Simulation summary

r²SCAN run on CaLaMgTaO₆ (Pc, #7) finished: ΔHf = -3.42 eV/atom
r²SCAN run on LiCu₂ (Immm, #71) finished: B0 = 88 GPa
r²SCAN+U+rVV10 run on CoO2 (C2/m) (remark: not an altermagnet) finished: degree of spin polarisation of a current flowing in the best direction = 0.00 %, largest altermagnetic band splitting = 0.00 eV, average altermagnetic (AM) splitting of opposite-spin bands = 0.000 eV
r²SCAN run on Ni₆AlGe (P4/mmm, #123), (112) facet finished: E_surf = 1.95 J/m2
r²SCAN run on TiW₇ (Im-3m, #229) finished: atomic volume = 15.8 Å³/atom
r²SCAN run on Ni3Cu13 (Amm2) finished: volumetric mass density = 9.27 g cm⁻³, decomposition energy (negative if stable) = 27 meV atom⁻¹, cohesive energy = 4.01 eV/atom, density of states at the Fermi energy = 0.45 per eV per atom
r²SCAN run on MoZn₆ (Fm-3m, #225) finished: volumetric mass density = 7.33 g cm⁻³, decomposition energy (negative if stable) = 4 meV atom⁻¹, cohesive energy = 2.11 eV/atom, density of states at the Fermi energy = 0.40 per eV per atom
HSE run on In₃VO₆ (R-3, #148) finished: net magnetization = 0.00 μ_B/atom
r²SCAN+rVV10 run on NaZn₂GaSe₄ (I-42m, #121), (101) facet finished: IP = 5.38 eV
r²SCAN+rVV10 run on orthorhombic iodine, (010) facet (remark: perhaps lowered by a distortion) finished: E_surf = 0.17 J/m2
PBEsol+DMFT at 600 K with a fixed double counting run on CrRu (P63/mmc) finished: proportion of states on the magnetic ions at the poorer edge of the DMFT band gap, defined as 0 if the gap is absent or set by a broad band = 0.00 %
r²SCAN+U run on monoclinic double perovskite Sr₂CrSbO₆ (C2/m, #12), (110) facet finished: E_surf = 1.40 J/m2
PBEsol+DMFT at 600 K with a fixed double counting run on Fe₃GaSi₂ (P6/mmm, #191) finished: proportion of states on the magnetic ions at the poorer edge of the DMFT band gap, defined as 0 if the gap is absent or set by a broad band = 0.00 %, site-averaged persistent magnetic moment μ_Fe in DMFT = 1.07 μ_B
r²SCAN+U run on RbMgCl₃ (rubidium magnesium chloride) (P6₃/mmc, #194) finished: volumetric mass density = 2.69 g cm⁻³, decomposition energy (negative if stable) = -7 meV atom⁻¹ [observed: RbMgCl3 (6H, P63/mmc): density = 2.77 g/cm³ (single crystal)]
r²SCAN run on Sr4Ru2O9 (P321) finished: B0 = 95 GPa
r²SCAN run on Ca(SH)₂ (calcium bisulfide) (Pnnm, #58), (011) facet finished: E_surf = 0.34 J/m2